Computed values

crystal  symmetry  system  method  remark  result
zinc-blende GaP  F-43m  germanium replacing phosphorus (Ge_P), charge -1, atom: Ga with 1 Ge at 2.37 Å and 3 P at 2.37 Å, 2.4 Å from the defect  HSE06 ΔSCF on r2SCAN geometries  such values missed their lab check, which had only other elements; one k-point can split like atoms by about 0.3 eV  core-level Ga 2p binding-energy shift (relative to the perfect crystal) -0.75 eV
Ge-substituted GaSb (F-43m, 1.56% Ge occupancy on the Sb site, 2.7×10²⁰ cm⁻³)  -  periodically repeated neutral impurity, at the pure host's r2SCAN+rVV10 lattice constants, SOC not included  LAK on r2SCAN geometries  not checked against measurements  Fermi level below the valence band edge (undoped host with as many holes in rigid bands) 0.164 eV; density of states at the Fermi level (undoped host with as many holes in rigid bands) 2.6e+21 per eV per cm³
ZrCl4 on clean F-43m ZnS(110)  -  adsorbed without dissociation, 0.82/nm²  r2SCAN+rVV10  -  shortest bond from adsorbate Zr to surface Zn 3.08 Å; shortest bond from adsorbate Zr to surface S 2.85 Å; shortest bond from adsorbate Cl to surface Zn 2.38 Å; largest change in Zr-Cl bond length on adsorption 0.194 Å
a-InGaZnO4 (low density, 5.53 g/cc)  -  H atom (neighbours Ga at 1.64 Å (which has 3 O), In at 2.11 Å (5 O); nearest O at 2.73 and 2.76 Å) at an O vacancy holding two H (charge 0; as two H on metals; the missing O was bonded to 3 In and 1 Ga; nearest metals Ga at 1.9 Å, In at 2.3 Å, In at 2.4 Å, In at 2.8 Å and Zn at 3.3 Å)  LAK on r2SCAN geometries  such values missed their lab check, which had only other elements; a learned potential made the glass; includes a lasting rearrangement of the glass  quadrupole coupling C_Q of ²H 0.065 MHz; field-gradient asymmetry η 0.32
hydroxylated α-Al2O3(0001) with 5.1 terminal OH and 5.1 bridging OH per nm²  -  reaction O-H* + SiH3(NiPr2) → O-SiH3* + HNiPr2 (first ligand exchange), lateral cell area of 1.37 nm²  r2SCAN+rVV10  this method missed its lab check on barriers  activation barrier (from the adsorbed state) 0.77 eV; transition-state energy (relative to the separated reactants) 0.02 eV; reverse barrier (from the adsorbed products) 1.48 eV; overall barrier (largest rise from any state to a later one, desorption included) 0.77 eV
ZrSi2  Cmcm  fluorine interstitial defect (F_i), most stable position, F coordination: 1 Si + 1 Zr  r2SCAN  -  shortest F-Si distance 1.71 Å; shortest F-Zr distance 2.18 Å; distance of F from the nearest ideal Si site 1.14 Å
Ni3Si  Pm-3m  La migration by the vacancy mechanism, on Ni's site, paired with a vacancy of Ni  RPBE on r2SCAN geometries  the same calculation in r2SCAN missed its lab check; an upper bound  activation energy of diffusion at a fixed vacancy concentration 0.29 eV
OsSi  Pm-3m  unsupported Ø 0.47 nm nanowire with [100] axial orientation, made, 4 atoms per unit cell, composition Os2Si2  PBEsol on rescaled r2SCAN geometries  this method missed its lab check on elements' work functions; run without spin, though it may be magnetic  work function 4.53 eV
H diffusion along the Σ11 (113)[1-10] symmetric tilt grain boundary in fcc Ag  -  -  PBEsol  the same calculation in r2SCAN missed its lab check  migration barrier of the interstitial H (along [1-10]) 0.20 eV; migration barrier of the interstitial H (along [33-2]) 0.25 eV
bare Al(111) surface  -  ordered monolayer of the thiol C12H23F3S (R-SH → RS* + ½ H2, R = 12,12,12-trifluorododecyl), packing density 3.63 molecules/nm², 1 per supercell  optB88-vdW on rev-vdW-DF2 geometries  not checked against measurements; noisy by about 0.05 eV  work function of the uncoated surface 4.23 eV
SnZn2O4  P4_122  magnesium replacing tin (Mg_Sn)  DD-RSH-CAM  -  lowest stable charge -2 e
gaseous ZrCl3(Me-amd)  -  name: trichloro(N,N'-dimethylacetamidinato)zirconium  G0W0@ωB97X-D3(BJ)//ωB97X-D3(BJ)  not checked against measurements  binding energy of occupied level 25 (counted from the highest, with levels of like energy grouped) 37.9 eV
clean Mo(110) surface  -  surface Mo atom (bonded to 10 Mo, and to I of the adsorbate; level with the adsorbate-free surface's top heavy atom; one of 6 alike) beside intact adsorbed TiI4, 0.89 nm⁻² coverage  RPBE ΔSCF on r2SCAN+rVV10 geometries  its lab check passed, but had no case like this; partly dissociated, with a bond stretched by over 18%; at best metastable, as a reacted form is lower  core-level Mo 3d5/2 binding energy (from the Fermi level, calibrated to one measured line) 227.65 eV; core-level Mo 3d5/2 binding-energy shift (relative to the substrate's own line) -0.25 eV
V2AlC  P63/mmc  MAX-phase structure, in shear on (0001) along [1-100], other stresses relaxed  RPBE  the same calculation in r2SCAN missed its lab check  ideal shear strength (first peak of the true stress) 12.5 GPa
additional F atom in a-Ru80P20  -  one simulation cell, energetically preferred site, four Ru atoms at 2.17, 2.25, 2.45 and 2.47 Å, ZPE neglected  r2SCAN  not checked against measurements; a most stable site has a host atom moved to another place, and a lower one may have been missed; a learned potential made the glass  solution energy at the most stable site (per atom, from F2 gas) -0.92 eV
bare InP(110) slab  -  recoil ejection of P from the surface, momentum imparted along the outward normal to P lying 0.01 Å below the uppermost atom and held to the surface by 3 P-In bonds, 1.47 nm² surface cell at 0 K  HSE06 on r2SCAN geometries  not checked against measurements  frozen-atom removal energy (to take neutral P far away with every atom frozen) 5.44 eV
Si2CN4  Aea2  cobalt replacing silicon (Co_Si)  r2SCAN with HSE06 band edges  such peaks were too low in GaN; this method missed its lab check on levels  emission peak if radiative (hole capture at charge -2) 2.67 eV
amorphous InGaO_x (In/Ga = 2/1)  -  Ga atom (bonded to 4 O at 1.82 to 1.92 Å), melt-quench model no. 7, without defects  r2SCAN  such values missed their lab check; a learned potential made the glass  quadrupole coupling C_Q of ⁷¹Ga 22.5 MHz; field-gradient asymmetry η 0.59
amorphous Hf2Si2O5N2 network  -  reaction Si-O + H2 → Si-H + H-O of one molecule with one Si-O bond, at one 1.63 Å bond picked for a low product, with the attacked Si bonded to 1 O and 3 N, and the leaving O to 1 Si and 2 Hf at angles of 123° and 126° to the bond, at the transition state  r2SCAN+rVV10  a learned potential made the glass; the highest of 2 saddles; a higher saddle may lie on the way  Bader charge of the attacked Si 3.00 e; Bader charge of the leaving O -1.30 e; Bader charge of the molecule's attacking H -0.71 e; Bader charge of the transferred H 0.58 e
diamond cubic Si  Fd-3m  S on Si's site, neutral, 1e20 defects/cm³, 300 K, relaxation-time approximation  r2SCAN + T-matrix and Boltzmann transport  this method missed its lab check; rough, as its electronic state depends on the k-points; sensitive to a small gap between the defect's levels  phonon frequency (below which 50% of the heat is carried) 1.5 THz; phonon mean free path (below which 50% of the heat is carried) 730 nm
amorphous In-Zn oxide (In:Zn = 2:1)  -  O atom (bonded to 3 In and 1 Zn; 3.25 Å from the defect) at an O vacancy (charge 0; the missing O was bonded to 4 In; nearest metals In at 1.7 Å, In at 2.4 Å, In at 2.5 Å, In at 2.8 Å and Zn at 3.7 Å)  HSE06 on r2SCAN geometries  such values missed their lab check; a learned potential made the glass; includes a lasting rearrangement of the glass  quadrupole coupling C_Q of ¹⁷O 1.52 MHz
Al3Ni2  P-3m1  V_Al–Br complex, lowest-energy Al site, Br coordinated by 5 Ni and 3 Al  r2SCAN+rVV10 on rescaled r2SCAN geometries  not checked against measurements; the lowest interstitial has a host atom off its site, which may take a high barrier to reach; includes the vacancy's move to another kind of site  binding energy of interstitial Br to the vacancy (positive if they attract, without zero-point energy) 3.40 eV; binding energy of interstitial Br to the vacancy (positive if they attract, with zero-point energy from r2SCAN) 3.41 eV
bond scission of adsorbed CF2 that gives CF* and F* on iridium (100)  -  -  RPBE//rev-vdW-DF2  not checked against measurements  reaction energy (each species adsorbed separately) -0.55 eV
an antiparallel bilayer of MgBr2 sliding from AbC AcB to AbC BaC stacking  -  sites lettered from the bottom, anions in capitals  rev-vdW-DF2  not checked against measurements; sensitive to the choice of valence shells  energy of a shear domain wall (Frenkel-Kontorova model) 0.400 eV/nm; energy of a tensile domain wall (Frenkel-Kontorova model) 0.653 eV/nm; width of a tensile domain wall (Frenkel-Kontorova model) 5.77 nm